Calculated properties

Crystal, Space group, Case, Method, Remark, Result, expt.
ordered Al0.5Ga0.5N, #156, "ε_[11-20] = -2.4%, uniaxial", PBEsol, -, calculated Eg^dir 2.324 eV, -
MgZrSi2O7, #5, -, evGW0@PBEsol, -, calculated Eg^dir 7.474 eV, -
W3MoS7Se, -, 2D slab, r²SCAN, -, calculated Eg^dir 1.804 eV, -
Mg3S2Se, #186, at a pressure of 2 GPa, B3PW91, -, calculated Eg^dir 4.479 eV; median optical excitation energy 8.300 eV, -
C2H8FN4O4P, #9, "ε_[001] = -2.4%, uniaxial", DD-r²SCANH, -, calculated Eg^dir 9.305 eV, -
MgHg4Zn3S8, P3m1, -, revM06, -, calculated Eg^dir 2.978 eV, -
AuAlS2, #122, -, r²SCAN, -, calculated Eg^dir 1.285 eV, -
MgPb3S4, #12, ε_biax = +1% in the (001) plane, LDA, -, calculated Eg^dir 1.256 eV, -
H2Zn2O3, #164, -, QSGW, -, calculated Eg^dir 4.985 eV, -
BaSrTl4Te4, P2/m, -, LDA (VWN), -, calculated Eg^dir 1.405 eV, -
Sn3Ge3Se5Te, #99, -, AM05, doubtful: the gap is so narrow that the bands may be crossed or inverted, calculated Eg^dir 0.190 eV, -
MgLa2O4, #64, -, HSE06, -, calculated Eg^dir 4.893 eV, -
ordered GeSe0.5Te0.5, #11, [100]–[010] shear strain: +3.38%, rSCAN, -, calculated Eg^dir 0.354 eV, -
scandium tantalate, #65, "ε_[010] = +1%, uniaxial", PBEsol, -, calculated Eg^dir 2.554 eV, -
Cu3Cd2AsO6, #12, -, PBEsol, doubtful: the gap is so narrow that the bands may be crossed or inverted, calculated Eg^dir 0.262 eV, -
C6H18N8O6S2, #2, ε_biax = -1.2% in the (001) plane, HSEsol, -, calculated Eg^dir 4.227 eV, -
rhombohedral BiAlO3, R3c, +1% biaxial strain in the (11-20) plane, r²SCAN+D4, -, calculated Eg^dir 3.559 eV, -
TiO2, Cmc21, -, HSE06, -, calculated Eg^dir 4.991 eV, "TiO2 (anatase, I41/amd): smallest direct gap 3.5 eV"
In8P3Sb5, Cm, Cm order with 29% unlike pairs, r²SCAN, doubtful: the gap is so narrow that the bands may be crossed or inverted, calculated Eg^dir 0.053 eV, -
zinc tantalate, #5, ε_biax = -1.2% in the (001) plane, HSE06, -, calculated Eg^dir 5.752 eV, unstrained ZnTa2O6 (Pbcn): band gap 4.36 eV
InGa2Al3P6, P3m1, -, HSE06, -, calculated Eg^dir 2.014 eV; hole effective mass (harmonic mean over directions) 0.386 m0, -
Li2ScInS4, #17, -, sX-LDA, -, calculated Eg^dir 3.349 eV, -
HgGaCl4, #2, -, evGW@r²SCAN, -, calculated Eg^dir 6.053 eV, -
SbGaCl6, #148, -, GLLB-SC, -, calculated Eg^dir 3.392 eV, -
AgAuAl2O4, C2, -, HSE06+D3, doubtful: it relaxed to a cell whose proportions differ from the given one's by over 8%, calculated Eg^dir 3.209 eV, -
RbTlSc2Se4, #187, -, WC, -, calculated Eg^dir 1.698 eV, -
K2NiH4, #139, [001]–[100] shear strain: +0.75%, HSE06, -, calculated Eg^dir 3.149 eV; strain energy 0.028 meV per atom; shearing stress 0.056 GPa, -
InAl4PSb4, #82, at a pressure of 1.5 GPa, GW (G₀W₀@HSE06), -, calculated Eg^dir 2.148 eV, -
AgTaO3, C2/m, -, PBE0, -, calculated Eg^dir 4.331 eV; median optical excitation energy 9.830 eV, -
SnBr2I2, C2/c, -, LDA, -, calculated Eg^dir 1.934 eV, -
ZnSnSb2, I-42d, +1.5% uniaxial strain along [100], HISS, -, calculated Eg^dir 0.833 eV; strain energy 1.232 meV per atom; tension-positive uniaxial stress 0.853 GPa, "unstrained ZnSnSb2 (chalcopyrite, I-42d): band gap 0.4 eV (298 K)"
Sr2CuAuO4, C2/m, -, M06-HF, -, calculated Eg^dir 9.221 eV, -